Simulation summary

We ran LDA on Al1 Cu1 Hf1 Ir1 (space group #216) (remark: doubtful: it includes the strain energy of another functional's geometry) and found that its formation energy is -0.67 eV/atom.